DFT results

EAM (force field) run on D022 titanium trialuminide (remark: doubtful: it relaxed to a cell whose proportions differ from the given one's by over 8%) finished: volume per atom = 17.1 Å^3/atom